Calculated properties

Si(100)-(2×1), with one H on each dimer atom, after replacing 5.1 H per nm² by F, 1.18 nm² cell
functional: r²SCAN+rVV10
remark: from a provisional projection
mean F-Si ICOHP (added F bonded to 1 Si): -8.10 eV
mean F-Si bond order ICOBI (added F bonded to 1 Si): 0.66

initially bare α-quartz SiO2(0001), closed by siloxane bridges, after adsorbing 7.0 HF per nm², 1.44 nm² cell
functional: r²SCAN+rVV10
remark: a rebuilt layer, which a real surface needn't reach; from a provisional projection
mean F-Si ICOHP (added F bonded to 1 Si): -8.98 eV
mean F-Si bond order ICOBI (added F bonded to 1 Si): 0.66